With MEAM (force field), we obtain for Pd3Ni5 in Pm (+1.2% biaxial strain in the (001) plane) an energy difference ΔE with respect to the unstrained lattice of 3.945 meV per atom and a mean biaxial stress (tension positive) of 4.039 GPa.
With PET-OMat-S (machine-learned potential), we obtain for orthorhombic Cu1 Ir1 Mn2 in Pmmm, No. 47 (-2.4% uniaxial strain parallel to [100]) an energy difference ΔE with respect to the unstrained lattice of 5.044 meV per atom and a uniaxial stress (+ tensile, − compressive) of -5.514 GPa.
Calculations on hexagonal Ge1 Si3 in P-6m2, No. 187 (ε_biax = +1.5% in the (11-20) plane, all other strains zero) with Tersoff (force field) yield an energy difference ΔE with respect to the unstrained lattice of 6.225 meV per atom and a mean biaxial stress (tension positive) of 3.120 GPa.
With PET-MAD-S 1.6 (machine-learned potential), we obtain for ZnIn2 in I4/mcm (+2.4% uniaxial strain along [001], other dimensions held) an energy difference ΔE with respect to the unstrained lattice of 2.249 meV per atom and a uniaxial stress (+ tensile, − compressive) of 1.324 GPa.
Calculations on A15 Mo3Pt in Pm-3n, No. 223 (uniaxially strained by -2.4% along [111], zero transverse strain) with EAM (force field) yield an energy difference ΔE with respect to the unstrained lattice of 10.96 meV per atom and a uniaxial stress (+ tensile, − compressive) of -9.131 GPa.
With GGA-PBEsol, we obtain for elemental silicon-XII (under biaxial strain of +2% in the (0001) plane) an energy difference ΔE with respect to the unstrained lattice of 8.867 meV per atom and a mean biaxial stress (tension positive) of 3.787 GPa.
With rigid-ion Morse (force field), we obtain for monoclinic Ge1 O6 Si2 in C2, No. 5 (-2% uniaxial strain parallel to [001]) an energy difference ΔE with respect to the unstrained lattice of 1.338 meV per atom and a uniaxial stress (+ tensile, − compressive) of -1.610 GPa.
With GGA-PBEsol, we obtain for MgZn5O6 in P3m1 (+2% uniaxial strain along [1-100], other dimensions held) an energy difference ΔE with respect to the unstrained lattice of 2.226 meV per atom.
With MACE-MPA-0 (machine-learned potential), we obtain for hexagonal Ge1 Pt4 V1 in P-6m2, No. 187 (ε_biax = +2.4% in the (0001) plane, all other strains zero) an energy difference ΔE with respect to the unstrained lattice of 24.94 meV per atom and a mean biaxial stress (tension positive) of 10.04 GPa.
With rigid-ion Morse (force field), we obtain for Ba2SnTiO6 in P4/mmm (+1% uniaxial strain along [100]) an energy difference ΔE with respect to the unstrained lattice of 0.720 meV per atom and a uniaxial stress (+ tensile, − compressive) of 1.701 GPa.
Calculations on Cd2TeSe in Cm (-3% uniaxial strain along [010]) with bond-order (force field) yield an energy difference ΔE with respect to the unstrained lattice of 3.723 meV per atom and a uniaxial stress (+ tensile, − compressive) of -1.357 GPa.
With GGA-PBEsol, we obtain for zincblende aluminium antimonide (-0.8% uniaxial strain parallel to [110]) an energy difference ΔE with respect to the unstrained lattice of 0.452 meV per atom and a uniaxial stress (+ tensile, − compressive) of -0.629 GPa.
With LDA, we obtain for Li2ClBr in R-3m (+2.25% shear strain between [1-100] and [0001]) an energy difference ΔE with respect to the unstrained lattice of 0.678 meV per atom and a τ of 0.558 GPa.
With MACE-MPA-0 (machine-learned potential), we obtain for Sr2TiVO6 in P4/mmm (+1.6% biaxial strain in the (100) plane) an energy difference ΔE with respect to the unstrained lattice of 6.177 meV per atom and a mean biaxial stress (tension positive) of 4.976 GPa.
Calculations on tetragonal Al2 La1 O6 Y1 in I-42m, No. 121 (-1% uniaxial strain parallel to [001]) with GGA-PBEsol yield an energy difference ΔE with respect to the unstrained lattice of 1.062 meV per atom and a uniaxial stress (+ tensile, − compressive) of -3.135 GPa.
Calculations on tetragonal Co1 Li2 Mn1 P2 in P-4m2, No. 115 (ε_biax = +1% in the (001) plane, all other strains zero) with MACE-MPA-0 (machine-learned potential) yield an energy difference ΔE with respect to the unstrained lattice of 1.616 meV per atom and a mean biaxial stress (tension positive) of 1.867 GPa.
Calculations on B2 LuAu in Pm-3m, No. 221 (under biaxial strain of +3% in the (001) plane) with GGA-PBEsol (remark: doubtful) yield an energy difference ΔE with respect to the unstrained lattice of 10.08 meV per atom.
Calculations on rhombohedral Al4 Co1 Ni3 in R-3m, No. 166 (ε_biax = +3% in the (0001) plane, all other strains zero) with EAM (force field) yield an energy difference ΔE with respect to the unstrained lattice of 24.17 meV per atom and a mean biaxial stress (tension positive) of 10.61 GPa.
With PET-OMat-S (machine-learned potential), we obtain for tetragonal Cu5 Ni1 in P4/mmm, No. 123 (+1% uniaxial strain parallel to [100]) an energy difference ΔE with respect to the unstrained lattice of 0.501 meV per atom and a uniaxial stress (+ tensile, − compressive) of 1.324 GPa.
Calculations on trigonal Hf1 Pt1 Se3 Te1 in P3m1, No. 156 (ε_biax = +2% in the (0001) plane, all other strains zero) with optB88-vdW yield an energy difference ΔE with respect to the unstrained lattice of 9.116 meV per atom and a mean biaxial stress (tension positive) of 2.774 GPa.
With r²SCAN, we obtain for tetragonal InTe in I4/mcm (+2.25% shear strain between [001] and [100]) an energy difference ΔE with respect to the unstrained lattice of 0.700 meV per atom and a τ of 0.305 GPa.
Calculations on orthorhombic Hf1 N2 Ta1 in Amm2, No. 38 (uniaxially strained by +3% along [001], zero transverse strain) with PET-OMat-S (machine-learned potential) yield an energy difference ΔE with respect to the unstrained lattice of 15.81 meV per atom and a uniaxial stress (+ tensile, − compressive) of 14.72 GPa.
Calculations on δ-WN in P-6m2 (+1.6% biaxial strain in the (0001) plane, other dimensions held) with GGA-PBE (remark: doubtful) yield an energy difference ΔE with respect to the unstrained lattice of 13.42 meV per atom.
With rSCAN, we obtain for rocksalt strontium monotelluride in Fm-3m, No. 225 (-2.4% uniaxial strain parallel to [001]) an energy difference ΔE with respect to the unstrained lattice of 6.222 meV per atom and a uniaxial stress (+ tensile, − compressive) of -2.219 GPa.
Calculations on monoclinic Mg3 O4 Zn1 in C2/m, No. 12 (under biaxial strain of -2.4% in the (001) plane) with PET-OMAD-S+D3(BJ) (machine-learned potential) yield an energy difference ΔE with respect to the unstrained lattice of 12.67 meV per atom and a mean biaxial stress (tension positive) of -9.490 GPa.
Calculations on rhombohedral zinc silicon nitride in R3m, No. 160 (-0.75% uniaxial strain parallel to [11-20]) with PET-OMAD-S (machine-learned potential) yield an energy difference ΔE with respect to the unstrained lattice of 0.484 meV per atom and a uniaxial stress (+ tensile, − compressive) of -1.936 GPa.
With GGA-PBE, we obtain for trigonal carborundum in P3m1, No. 156 (under biaxial strain of +0.75% in the (0001) plane) an energy difference ΔE with respect to the unstrained lattice of 2.058 meV per atom and a mean biaxial stress (tension positive) of 4.211 GPa.
With LDA, we obtain for orthorhombic Co1 Fe2 Ni1 in Pmmm, No. 47 (under biaxial strain of -2% in the (001) plane) (remark: doubtful) an energy difference ΔE with respect to the unstrained lattice of 14.58 meV per atom.
Calculations on Pt5Ni3Ge2Si6 in Pm (+0.75% uniaxial strain along [100]) with PET-OMat-S (machine-learned potential) yield an energy difference ΔE with respect to the unstrained lattice of 0.426 meV per atom and a uniaxial stress (+ tensile, − compressive) of 1.237 GPa.
Calculations on rhombohedral germanium(II) telluride (under biaxial strain of +1.5% in the (0001) plane) with GGA-PBEsol yield an energy difference ΔE with respect to the unstrained lattice of 3.472 meV per atom and a mean biaxial stress (tension positive) of 1.444 GPa.
With PET-OMat-S (machine-learned potential), we obtain for trigonal Co1 Ir1 Ni1 in P3m1, No. 156 (under +3% shear between [0001] and [11-20]) an energy difference ΔE with respect to the unstrained lattice of 3.421 meV per atom and a τ of 2.944 GPa.
Calculations on W3MoO12 in P4 (+2% uniaxial strain along [001]) with GGA-PBE yield an energy difference ΔE with respect to the unstrained lattice of 1.681 meV per atom and a uniaxial stress (+ tensile, − compressive) of 1.506 GPa.